fluorinated monoclinic ZrO2(-111), with 18.0 F per nm², etch step *ZrF5 + HCl(g) → *ZrF5-Cl + H (on 1 O) (HCl splitting its H-Cl bond), 1.33 nm² cell by r2SCAN+rVV10 (remark: the surface is metastable, as it has a lower form; charges from the smooth valence density) -> Bader charge on the reacting O in the TS -1.34 e, Bader charge on the reacting Zr in the TS 2.74 e, Bader charge on the reacting Cl in the TS -0.54 e, Bader charge on the reacting H in the TS 0.63 e
non-crystalline HfO₂ with 6.7 surface OH groups per square nanometer, reaction Ru(tmm)(CO)3 → Ru(tmm)(CO)2* + CO (Ru(tmm)(CO)3 = tricarbonyl(trimethylenemethane)ruthenium) at a full inhibitor layer of acetic acid (bound by AcOH + OH* → C2H3O2* + H2O; 6.7 per nm²), less one molecule per cell,, lateral cell area 1.19 nm², under 10 Pa of gas by transition-state theory on rev-vdW-DF2//r2SCAN+rVV10 (remark: not checked against measurements; a surface atom is drawn up, over an unknown barrier; from a constrained structure, not a true saddle; one patch of a glass that a learned potential made; with estimated vibrations) -> log k (base 10, k in s⁻¹) for the surface reaction from the adsorbed state at 250 °C -32.1
YAl3N4 (Cm), As on Al's site, an ordered alloy, on the 2a site with 4 N neighbours at a mean 1.96 Å by hybrid DFT (HSE06) (remark: the host's gap may be too narrow) -> (2+/0) charge transition level above the VBM 1.94 eV, (2+/0) charge transition level below the CBM 1.80 eV, (0/2−) charge transition level above the VBM 2.93 eV, (0/2−) charge transition level below the CBM 0.81 eV
alpha-quartz silicon dioxide, vacant silicon site (Va_Si), charge -4, atom: Si with 5 O at 1.66 to 1.85 Å and 1 Si at 2.50 Å, 1.8 Å from the defect by PBEsol ΔSCF on r2SCAN geometries (remark: such values missed their lab check; an unsure alignment; the frozen core may make Si's shifts 10 to 20% too large) -> Si 2p core-level shift relative to the perfect crystal -2.70 eV